Calculated properties

LAK on r2SCAN geometries gives an In atom (bonded to 5 O; to 6 O without the defect; 2.54 Å from the defect) at an O vacancy holding one H (charge +1; as H on metal; the missing O was bonded to 3 In and 1 Zn; nearest metals Zn at 1.8 Å, In at 2.2 Å, In at 2.3 Å, In at 2.5 Å and Zn at 3.0 Å) in non-crystalline InGaZnO4 (remark: such values missed their lab check, which had only other elements; a learned potential made the glass) a quadrupole coupling constant C_Q of ¹¹⁵In of 189 MHz. r2SCAN with semicore states predicts that an In atom (bonded to 6 O at 2.10 to 2.25 Å) in amorphous In2O3 (defect-free, quenched sample 4) (remark: such values missed their lab check, which had only other elements; a learned potential made the glass) has a quadrupole coupling constant C_Q of ¹¹⁵In of 134 MHz.